Calculations on the Fe_{i} defect in 4H-SiC (4H, q = +2) with PBEsol (partly with r²SCAN force constants) + T-matrix (remark: not checked against measurements; the defect's scattering is probably a little low; a charged defect's resonance can depend on the cell's size) yield a first (lowest) phonon-scattering resonance frequency, from phase shifts, whether sharp or broad of 9.3 THz.
Calculations on a surface Si atom (bonded to 2 Si and Ge, and to O of the adsorbate; 3.5 Å below the adsorbate-free surface's top heavy atom) beside reacted H2O2 (split into 2 × OH (on Si)) on Cl-terminated Si0.5Ge0.5(100)-(2×1) (one Cl per dimer atom) (at a coverage of 0.82/nm²) with r²SCAN+rVV10 (remark: one random arrangement of the alloy; other products may be lower) yield a d_min(Si–Si) of 2.34 Å, a maximum bond distance r_max(Si–Si) of 2.36 Å, a bond distance R(Si–Ge) of 2.38 Å and an interatomic distance of the Si-O bond (substrate to adsorbate) of 1.70 Å.
With HSE06-D3(BJ)//r²SCAN+rVV10 with a ωB97M-V cluster correction, we obtain for the etch step (*Si)3SiCl + NH3(g) → (*Si)3Si(NH2) + HCl(g) (NH3 replacing Cl) on Cl-terminated Si(111) (one Cl per surface Si atom) (1.15 nm² supercell) (remark: r2SCAN+rVV10 missed its lab check on barriers) a forward barrier from the adsorbed state of 1.05 eV, a transition-state energy relative to the separated reactants of 0.94 eV, a backward activation energy E_a,b (adsorbed products as reference) of 0.75 eV and a ΔE_overall (maximum of later-state minus earlier-state energy, incl. desorption) of 1.05 eV.
Calculations on silicon cluster Si(SiH3)2(OH)-H: Si-H cleavage by aqueous OH⁻ with N(CH3)4⁺ (associative mechanism, 3 additional explicit waters, preformed etchant complex at 1 mol/L) with PBE0-D3(BJ)/SMD//B3LYP-D4 (remark: this method missed its lab check; no saddle was found, so a constrained structure stands in for it) yield a ΔG(isolated reactants → transition state 2) for cleavage of the Si–H bond at 25 °C of 41.1 kJ/mol.
Calculations on antipolar orthorhombic (Pbca) HfO2 with Mg on 6.25% of the cation sites and Nb on 12.5% of the cation sites (stress-free, one quasi-random Hf26Nb4Mg2O64 cell) with r²SCAN+rVV10 yield a V per cation of 32.48 Å^3.
Calculations on a C atom (in C2H5Zn; bonded to 3 H and C) of reacted ZnEt2 (split into C2H5Zn (on F) and C2H5 (on Al)) on AlN(0001) surface with three F atoms per four surface Al atoms (at a coverage of 1.00/nm²) with HSE06 ΔSCF on r²SCAN+rVV10 geometries (remark: its lab check passed, but had no case like this; the slab has an unscreened polarization field; the slab's own field lowers the top's lines by roughly 0.55 eV against the substrate's; other products may be lower) yield a binding energy E_b of the carbon 1s level with respect to the vacuum level of the surface without adsorbates (calibrated to one measured line) of 289.39 eV.
Calculations on an O atom (bonded to H and C, and to Hf of the surface; donating an H bond to O) of intact adsorbed HCOOH on clean m-HfO2(001) (at a coverage of 0.95/nm²) with r²SCAN ΔSCF on r²SCAN+rVV10 geometries (remark: not checked against measurements; the surface is metastable, as it has a lower form; at best metastable, as a reacted form is lower; a bond of the surface opens) yield a ΔE_B(O 1s) referenced to gas-phase HCOOH (O bonded to H and C) of -1.87 eV, a ΔBE_i(O 1s) vs. gas-phase HCOOH, O bonded to H and C of 0.27 eV and a ΔE_FS(O 1s) relative to O bonded to H and C in gas-phase HCOOH of -2.14 eV.
Calculations on the La_{Ru} defect in RuTi (#221) with PBEsol on r²SCAN geometries (remark: not checked against measurements; may not be converged with the cell's size) yield a solution energy of La relative to bulk La and bulk Ru of 5.33 eV.
With r²SCAN+rVV10, we obtain for the reaction H2S(g) → SH* + H* (dissociative adsorption; SH goes to the Ga atom and H to the P atom) at two bonded surface atoms (bare Ga and bare P) on bare GaP(110) (1.25 nm² surface cell) (remark: this method missed its lab check on barriers) a forward barrier from the adsorbed state of 0.87 eV, a transition-state energy relative to the separated reactants of -0.09 eV and a reverse activation energy of 1.15 eV.
With HSE06, we obtain for a Si dangling bond (backed by three Si) with P in place of the Si near the interface of nitrided SiO2 on Si(001) (1.4 Å on the silicon side of interface no. 1) (remark: one site in one model; not checked against measurements) a passivation reaction energy (negative if exothermic) exchanging atoms with black P and Si (Fermi level at mid-gap of Si) of -1.49 eV.
With BEEF-vdW on rev-vdW-DF2 geometries, we obtain for an ordered monolayer of the carboxylic acid C19H38O2 (R-COOH → RCOO* + ½ H2, R = octadecyl) on clean platinum (111) surface (remark: not checked against measurements; a small difference, which magnifies errors) a ΔE per added molecule (3.75 → 4.28 molecules/nm², ΔE < 0 favorable) of -1.5 eV and a ΔE per added molecule (4.28 → 5.00 molecules/nm², ΔE < 0 favorable) of 0.4 eV.
Calculations on the ligand transfer F* + Zn(C2H5)2 → C2H5* + ZnF(C2H5), which hands C2H5 to a top Zr atom (originally bonded to 6 F) on β-ZrF4(100) surface (surface unit cell of 1.54 nm²) with RPBE//r²SCAN+rVV10 (remark: not checked against measurements) yield a ΔE_ads before reaction (negative if bound) of 1.08 eV and a ΔE (separated reactants → separated products) of 1.30 eV.